First-principles data

CaCe3S4 (space group Cmmm); r2SCAN; magnetization M 0.4 μB/atom
ordered Ta2.5Nb2.5Mn (space group Pmmm), 1/1 SL; PBEsol; average volume per atom 16 Å³ per atom
SnZnS2, ultrathin sheet; rVV10 (remark: doubtful); E_vac − E_CBM 3.3 eV
YFeC2 (space group Cc); PBEsol; ΔE_f -0.4 eV per atom
LaCmCl6 (space group P-6); MVS; highest spin moment of any atom 6.556 μ_B
nickel digermanide (NiGe2) (space group Pnnm); r2SCAN; electronic density of states near the Fermi level (within about 0.4 eV) 0.365 states/eV per atom
ScNiGa (space group Imma); SevenNet-l3i5 (machine-learned potential); Hill shear modulus 47.07 GPa; Young's modulus (Voigt–Reuss–Hill average) 124.6 GPa; highest zone-center phonon frequency of the computed cell 314.1 cm⁻¹; ν_VRH 0.324; aggregate compressional wave velocity V_P 5.393 km/s; isotropic aggregate V_S 2.753 km/s
MnFeCo2Ge2 (space group Pmc21), 1/1 SL; v2-sregTM; reflectance at 589 nm 55.81 %; real part of the complex refractive index at 589 nm 3.158; optical extinction coefficient at a wavelength of 589 nm 3.361; real part of the complex refractive index at 193 nm 1.802; optical extinction coefficient at a wavelength of 193 nm 2.204
ordered ScHf2As0.5P0.5 (space group Amm2), 1/1 SL; MS0; electronic density of states near the Fermi level (within about 0.4 eV) 0.766 states/eV per atom
Ni2Sn2Al (space group P-3m1); PET-OMat-S (machine-learned potential); average volume per atom 17 Å³ per atom
ordered HfRuSi0.5Ge0.5 (space group P-6m2), 1/1 SL; MS-B86bl; average volume per atom 16 Å³ per atom
ordered Ba0.5Sr0.5At2 (space group P-3m1), 1/1 SL; rev-vdW-DF2; average volume per atom 51 Å³ per atom
RuCoCuAl (space group P4mm); vdW-DF-cx; magnetization M 0.3 μB/atom
YCoFeSiGe (space group Pmn21), 2/2 SL; PBEsol; ΔE_f -0.7 eV per atom
TiTaRe4 (space group F-43m); r2SCAN+rVV10; calculated VBM–CBM gap 0.0 eV
KRbGd2Se2S2 (space group P2/m), 1 + 1 superlattice; MACE-MPA-0 (machine-learned potential); elastic Debye temperature θ_D 234.7 K
LaTaO4 (space group P2/c); HSE06; calculated VBM–CBM gap 5.5 eV
AgAuAl2 (space group P-1), 2/2 SL; PBEsol; electronic density of states near the Fermi level (within about 0.4 eV) 0.219 states/eV per atom
PbZnSe2, ultrathin sheet; rev-vdW-DF2; calculated VBM–CBM gap 0.6 eV
Y2CrFeIn (space group Pmmm), 1 + 1 superlattice; OFR2 (remark: doubtful: it includes the strain energy of another functional's geometry); ΔE_f -0.1 eV per atom
ordered Na0.5Li0.5ScS2 (space group P3m1), 2/2 SL; revM11; strong optical absorption onset E_onset at 10 μm⁻¹ 8.820 eV; reflectance at 589 nm 9.994 %; real part of the complex refractive index at 589 nm 1.925; optical extinction coefficient at a wavelength of 589 nm 0.000; real part of the complex refractive index at 193 nm 2.175; optical extinction coefficient at a wavelength of 193 nm 0.000
V2Ru4ZnSi (space group P4/mmm), 1 + 1 superlattice; PET-OMat-S (machine-learned potential); ΔE_f -0.4 eV per atom
TaNbRu2Co2Pt2 (space group Pmmm), 1 + 1 superlattice; r2SCAN; electronic density of states near the Fermi level (within about 0.4 eV) 0.670 states/eV per atom
MnRuP4 (space group P2/m); r2SCAN; electronic density of states near the Fermi level (within about 0.4 eV) 0.266 states/eV per atom; spin polarisation of the electronic states near the Fermi level -81.54 %; highest spin moment of any atom 1.245 μ_B
Sc2AsS (space group R-3m); HSE06; calculated VBM–CBM gap 0.0 eV
Hf2SiGeO8 (space group I-4m2), 1 + 1 superlattice; HSE06; theoretical density 7.320 g/cc; average nearest-neighbor distance 1.750 Å; lattice constant a 6.607 Å; lattice parameter c 6.086 Å; mean Si–neighbor distance (4 nearest neighbors) 1.629 Å; mean Ge–neighbor distance (4 nearest neighbors) 1.728 Å
SrMg2P2 (space group I4/mmm); PBEsol; ΔE_f -0.8 eV per atom
LiTlBr2Cl2 (space group P21/m), 2 + 2 superlattice; rev-vdW-DF2; average volume per atom 26 Å³ per atom
Zr2Mn2Zn6CuHg (space group R3m), 1 + 1 superlattice; r2SCAN; electronic density of states near the Fermi level (within about 0.4 eV) 0.564 states/eV per atom; spin polarisation of the electronic states near the Fermi level -58.58 %; highest spin moment of any atom 3.637 μ_B
MoAsP (space group Pmc21), 1 + 1 superlattice; r2SCAN; theoretical density 7.021 g/cc; average nearest-neighbor distance 2.358 Å; lattice constant a 3.218 Å; cell parameter along the b axis 11.50 Å; lattice parameter c 5.161 Å; mean As–neighbor distance (4 nearest neighbors) 2.510 Å
MgAsP (space group I212121), 1/1 SL; PBEsol; isotropic aggregate V_S 2.392 km/s; elastic Debye temperature θ_D 282.9 K
FeAuGa2 (space group Pmma); PET-OMat-S (machine-learned potential); Hill shear modulus 34.01 GPa; Young's modulus (Voigt–Reuss–Hill average) 92.48 GPa; highest zone-center phonon frequency of the computed cell 242.0 cm⁻¹; ν_VRH 0.360; aggregate compressional wave velocity V_P 3.830 km/s; isotropic aggregate V_S 1.793 km/s